First-principles data

At the r2SCAN+rVV10 level, I4/m Hf5Te4(110) on I41/a SrMoO4(001) shows a shortest distance across of 1.98 Å and an interface dipole of -0.04 eV.
At the r2SCAN+rVV10 level, Co2FeAl(111) [Fm-3m] grown on CaF2(111) [Fm-3m] shows a shortest distance across of 1.91 Å and an interface dipole of 1.83 eV.
According to r2SCAN+rVV10, W(110) [Im-3m] grown on HgF2(110) [Fm-3m] has a shortest distance across of 1.93 Å and an interface dipole of -0.89 eV.
At the r2SCAN+rVV10 level, Pm-3m NdB6(111) on P-31m CaSb2O6(11-20) shows a shortest distance across of 1.39 Å and an interface dipole of -1.13 eV.
According to r2SCAN+rVV10, WSi2(001) [I4/mmm] grown on BaNiO3(11-20) [P63/mmc] has a shortest distance across of 1.60 Å and an interface dipole of 0.29 eV.
According to r2SCAN+rVV10, Hf3AlN(010) [Cmcm] grown on GaN(110) [F-43m] has a shortest distance across of 2.34 Å and an interface dipole of 0.15 eV.
At the r2SCAN+rVV10 level, Pnma IrSi(010) on Fm-3m KH(110) shows a shortest distance across of 1.58 Å and an interface dipole of 4.02 eV.
According to r2SCAN+rVV10, LaPd3(110) [Pm-3m] grown on MnTiO3(10-14) [R-3] has a shortest distance across of 2.18 Å and an interface dipole of -0.47 eV.
At the r2SCAN+rVV10 level, NbN(100) [Fm-3m] grown on Te(10-10) [P3121] shows a shortest distance across of 2.87 Å and an interface dipole of -1.72 eV.
According to r2SCAN+rVV10, CrB(111) [Cmcm] grown on Mg2V2O7(001) [P-1] has a shortest distance across of 2.03 Å and an interface dipole of 0.60 eV.
At the r2SCAN+rVV10 level, I4/mmm TiAl3(101) on I-42d ZnSnSb2(110) shows a shortest distance across of 2.59 Å and an interface dipole of -0.04 eV.
According to r2SCAN+rVV10, P63/mmc Hf(10-10) on I4/m CsAgO(100) has a shortest distance across of 2.04 Å and an interface dipole of 2.09 eV.
According to r2SCAN+rVV10, Nb3Te(111) [Pm-3n] grown on KLaS2(0001) [R-3m] has a shortest distance across of 2.62 Å and an interface dipole of 4.04 eV.
According to r2SCAN+rVV10, InGaAs2(100) [P-4m2] [zincblende (110)] grown on SiO2(100) [P41212] has a shortest distance across of 1.81 Å.
At the r2SCAN+rVV10 level, MnPt(001) [P4/mmm] grown on ZnSiAs2(100) [I-42d] shows a shortest distance across of 2.39 Å and an interface dipole of 0.14 eV.
According to r2SCAN+rVV10, FePt(100) [P4/mmm] grown on Sb2Te3(0001) [R-3m] has a shortest distance across of 2.69 Å and an interface dipole of 0.23 eV.